Computed values

| compound | case | functional | remark | result |
|---|---|---|---|---|
| Si(100)-(2×1):H with one H per dimer atom | reaction Si-H* + Ru(chd)(CO)3 → Si-Ru(CO)3(chd·H)* (Ru(chd)(CO)3 = tricarbonyl(1,3-cyclohexadiene)ruthenium), 1.18 nm² cell | r2SCAN+rVV10 | this method missed its lab check on barriers; the saddle may be that of another motion | activation barrier (from the adsorbed state) 1.25 eV; transition-state energy (relative to the separated reactants) 0.77 eV |
| a-SiO$_{2}$ (4.1 OH/nm²) | reaction O-H* + HfCp2Me2 → O-Hf(C5H5)Me2* + CpH (HfCp2Me2 = bis(cyclopentadienyl)dimethylhafnium), 1.45 nm² cell | rev-vdW-DF2//r2SCAN+rVV10 | r2SCAN+rVV10 missed its lab check on barriers; one patch of a glass that a learned potential made; the saddle may be that of another motion; the slab has a lower form | activation barrier (from the adsorbed state) 1.54 eV; transition-state energy (relative to the separated reactants) 0.46 eV |
| clean Si(001)-2×1 | reaction AsH3(g) → AsH2* + H* (dissociative adsorption; AsH2 goes to the Si atom and H to the Sn atom) at the two atoms of one dimer (bare Si and bare Sn), 2.36 nm² cell | r2SCAN+rVV10 | this method missed its lab check on barriers; a lower path may exist | activation barrier (from the adsorbed state) 0.92 eV; transition-state energy (relative to the separated reactants) -0.23 eV; reverse barrier 1.49 eV |
| hydroxylated m-ZrO$_{2}$($\bar{1}$11), OH_br density = 4.5 nm⁻² (br = bridging) | reaction O-H* + O-Zr(C5H5)(NMe2)2* → (O)2Zr(C5H5)(NMe2)* + HNMe2 (later ligand exchange; following O-H* + ZrCp(NMe2)3 → O-Zr(C5H5)(NMe2)2* + HNMe2; the grafted Zr is bonded to two O of the surface), 1.33 nm² cell | rev-vdW-DF2//r2SCAN+rVV10 | r2SCAN+rVV10 missed its lab check on barriers; a higher saddle may lie on the way; may be largely strain | activation barrier 0.69 eV; reverse barrier (from the adsorbed products) 0.66 eV |
| Cu2O(100) with 5.6 bridging OH per nm² (a model of copper's native oxide) | reaction Hf(NO3)4 → Hf(NO3)3* + NO3*, 1.43 nm² cell | rev-vdW-DF2//r2SCAN+rVV10 | r2SCAN+rVV10 missed its lab check on barriers | activation barrier (from the adsorbed state) 1.34 eV; transition-state energy (relative to the separated reactants) -0.09 eV |
| bare Cu(111) | reaction C5H4N* + H2O → pyridine + OH* at a full inhibitor layer of pyridine (bound by pyridine → C5H4N* + ½ H2; 4.7 per nm²), 1.48 nm² cell | optB88-vdW//r2SCAN+rVV10 | r2SCAN+rVV10 missed its lab check on layers' densities and losses; a higher saddle may lie on the way | activation barrier (from the adsorbed state) 0.99 eV; transition-state energy (relative to the separated reactants) 0.67 eV |
| hydroxylated monoclinic HfO2(-111), with 2.3 terminal OH and 2.3 bridging OH per nm² | etch step HBr(g) → Br (on 1 Hf) + H (on 1 O) (HBr splitting its H-Br bond, starting over Hf and O), 1.31 nm² cell | r2SCAN+rVV10 | not checked against measurements; no saddle was found; the barrier from the intact adsorbed state is unknown | activation barrier (from the start of the path) 0.00 eV |
| amorphous InGaZnO4 with 6.9 OH per nm² | reaction O-GaMe2* + H2O → O-GaMe(OH)* + CH4 (co-reactant's ligand exchange; following O-H* + GaMe3 → O-GaMe2* + CH4; the grafted Ga is bonded to two O of the surface), 1.16 nm² cell | HSE06-D3(BJ)//r2SCAN+rVV10 | r2SCAN+rVV10 missed its lab check on barriers; a lower path may exist; one patch of a glass that a learned potential made; other bonds change too; the barrier may be largely the molecule's release from another site | activation barrier (from the adsorbed state) 1.48 eV; transition-state energy (relative to the separated reactants) 0.57 eV; reverse barrier (from the adsorbed products) 1.53 eV |
| Ge-terminated Si(001)-(2×1), clean apart from the reaction site, with Ge as the top atomic layer | reaction GaCH3* → Ga* + CH3* (decomposition of an adsorbed fragment; the group's CH3 moves to a surface Ge atom that is two bonds from its site) bridging the two atoms of one dimer (Ge and Ge), 2.36 nm² cell | rev-vdW-DF2//r2SCAN+rVV10 | r2SCAN+rVV10 missed its lab check on barriers; the surface rearranged as it relaxed | activation barrier (from the start of the path) 0.81 eV; reverse barrier 1.52 eV |
| amorphous Si3N4 with 4.3 NH2 and 4.3 NH per nm², carrying the product of Mo(cht)(CO)3 → Mo(cht)(CO)2* + CO | reaction Mo(cht)(CO)2* + H2 → Mo(cht)(CO)2(H2) (which leaves the surface), 1.16 nm² cell | optB88-vdW//r2SCAN+rVV10 | not checked against measurements; a lower path may exist; its edge-sharing tetrahedra may be unusually reactive; one patch of a glass that a learned potential made; the slab has a lower form | activation barrier (from the adsorbed state) 1.05 eV; transition-state energy (relative to the separated reactants) 0.95 eV |
| adsorbate-free ZrN(100) | etch step NF3(g) → 3 F (each on 1 Zr) + N (on 1 N and 2 Zr) (NF3 breaking its N-F bond), 1.36 nm² cell | r2SCAN+rVV10 | not checked against measurements; no saddle was found | activation barrier (from the start of the path) 0.00 eV |
| hydroxylated bixbyite In2O3(111), with 3.4 bridging OH per nm² | reaction O-H* + InMe3 → O-InMe2* + CH4 (first ligand exchange), 1.78 nm² cell | ωB97M-V//r2SCAN+rVV10 | r2SCAN+rVV10 missed its lab check on barriers | activation barrier (from the adsorbed state) 1.05 eV; transition-state energy (relative to the separated reactants) -0.51 eV; reverse barrier (from an intermediate) 1.50 eV; overall barrier (largest rise from any state to a later one, desorption included) 1.05 eV |